Crystal; Symmetry; Functional; Result
Cl6 Li2 Te1; P-31c, #163; PBEsol+D3; mean electron effective mass 1.52 m_e
Al1 B2 Lu1 O6; R-3, #148; DD-r2SCANH; calculated band gap 9.37 eV